First-principles data

crystal	system	functional	remark	change in adsorption energy from the clean surface (positive if weaker) [eV]
adsorbed BH3 on Me-amd-precovered (2.5 nm⁻²) Rh(111)	1.57 nm² cell, Me-amd: N,N'-dimethylacetamidinate	rev-vdW-DF2	this method missed its lab check on clean surfaces; the clean surface's cell may differ in width	0.02
SiH3N(CH3)2 adsorbed on Ni/Si-terminated NiSi(111) precovered with 1.9 acac per nm²	1.54 nm² cell, acac: acetylacetonate	r²SCAN+rVV10//rev-vdW-DF2	the same calculation in rev-vdW-DF2 missed its lab check on clean surfaces; an adsorbed state may be short-lived; it may split as it lands; the clean surface's cell may differ in width; it binds differently on the clean surface	0.85
atomic O adsorbed on Ru(0001) precovered with 1.3 cod per nm²	1.59 nm² cell, cod: 1,5-cyclooctadiene	r²SCAN+rVV10//rev-vdW-DF2	the same calculation in rev-vdW-DF2 missed its lab check on clean surfaces; the clean surface's cell may differ in width	0.06
CH3CH2OH adsorbed on Mo(110) precovered with 1.7 PhEt per nm²	1.75 nm² cell, PhEt: ethylbenzene	rev-vdW-DF2	this method missed its lab check on clean surfaces; the search may have missed a lower arrangement of the layer; the clean surface's cell may differ in width	0.20
HCO adsorbed on the (111) face of iridium already covered with 1.9 cyclopentadienyl ligands per square nanometer	A = 1.61 nm²	r²SCAN+rVV10//rev-vdW-DF2	the same calculation in rev-vdW-DF2 missed its lab check on clean surfaces; the layer has a lower arrangement that the search missed; the clean surface's cell may differ in width	0.12
IrF6 on the Si-terminated IrSi(011) surface (axes b < a < c) with a precoverage of 5.1 F per nm²	A = 1.57 nm²	optB88-vdW//rev-vdW-DF2	the same calculation in rev-vdW-DF2 missed its lab check on clean surfaces; an adsorbed state may be short-lived; it may split as it lands	2.95
adsorbed SiHCl3 on Si-terminated TaSi2(10-12) carrying 7.9 pre-adsorbed Cl per nm²	A = 1.53 nm²	RPBE//rev-vdW-DF2	the same calculation in rev-vdW-DF2 missed its lab check on clean surfaces; the surface itself rearranges; the layer rearranges into a lower form than its reference; an adsorbed state may be short-lived; may include a further rebuilding of the surface; the clean surface was searched harder than the layer	-0.02
MoBr4 adsorbed on Si-terminated tetragonal MoSi2(112) precovered with 6.5 CH3 per nm²	A = 1.24 nm²	RPBE//rev-vdW-DF2	the same calculation in rev-vdW-DF2 missed its lab check on clean surfaces; the surface itself rearranges; the layer rearranges into a higher form than its reference, and a lower one may exist; an adsorbed state may be short-lived; it may split as it lands; the layer has a lower arrangement that the search missed; may include a further rebuilding of the surface; it binds differently on the clean surface	2.08